Computed values

TiNb₂SiC₄ in P3m1 by PET-OMAD-S (machine-learned potential) -> lowest zone-center optical phonon frequency (negative if imaginary) 81.42 cm-1
Ti₂PbCaO₆ in P4mm by DFT (r2SCAN) -> crystallographic density D_x 5.920 g/cc, a-axis lattice constant 3.845 Å